- periclase (MgO), Mg monovacancy complexed with an interstitial H atom, charge -1, atom: Mg with 6 O at 1.99 to 2.11 Å, 4.2 Å from the defect: PBEsol ΔSCF on r2SCAN geometries (remark: such values missed their lab check, which had only other elements; the frozen core may make Mg's shifts 10 to 20% too large) Mg 2p core-level shift relative to the perfect crystal -0.65 eV
- bixbyite In$_2$O$_3$ in Ia$\bar{3}$, Mg dopant on an In site complexed with an O monovacancy, charge +1, on the In site with 6 O at 2.13 to 2.23 Å, atom: Mg with 5 O at 2.01 to 2.13 Å, part of the defect: HSE06 ΔSCF on r2SCAN geometries (remark: such values missed their lab check, which had only other elements; the frozen core may make Mg's shifts 10 to 20% too large) Mg 2p core-level shift with respect to Mg_In in the -1 charge state 0.81 eV
- wurtzite GaN, F dopant on a N site complexed with a Mg dopant on a Ga site, charge +1, atom: Mg with 3 N at 1.99 to 2.01 Å and 1 F at 2.05 Å, part of the defect: PBEsol ΔSCF on r2SCAN geometries (remark: such values missed their lab check, which had only other elements; the frozen core may make Mg's shifts 10 to 20% too large) Mg 2p core-level shift with respect to Mg_Ga in the -1 charge state 1.54 eV
- monoclinic ZnGaInO$_4$ in P2/m, Mg dopant on a Zn site complexed with a Sn dopant on a Ga site, Ga and Zn ordered in rows, charge +1, atom: Mg with 5 O at 1.94 to 2.22 Å, part of the defect: PBEsol ΔSCF on r2SCAN geometries (remark: such values missed their lab check, which had only other elements; the frozen core may make Mg's shifts 10 to 20% too large) Mg 2p core-level shift with respect to Mg_Zn in the 0 charge state 0.31 eV
- β-Ga2O3 in C2/m, Mg on Ga's site next to interstitial Ga, charge +2, on the Ga site with 4 O at 1.84 to 1.87 Å and the Ga site with 6 O at 1.94 to 2.07 Å, atom: Mg with 6 O at 1.85 to 2.46 Å and 1 Ga at 2.55 Å, part of the defect: PBEsol ΔSCF on r2SCAN geometries (remark: such values missed their lab check, which had only other elements; the frozen core may make Mg's shifts 10 to 20% too large) Mg 2p core-level shift with respect to Mg_Ga in the -1 charge state 1.82 eV
- baddeleyite-type HfO$_2$, Mg dopant on a Hf site complexed with an O monovacancy, charge -2, on the O site with 4 Hf at 2.14 to 2.25 Å, atom: Mg with 6 O at 2.02 to 2.44 Å, part of the defect: PBEsol ΔSCF on r2SCAN geometries (remark: such values missed their lab check, which had only other elements; the frozen core may make Mg's shifts 10 to 20% too large) Mg 2p core-level shift with respect to Mg_Hf in the -2 charge state -0.21 eV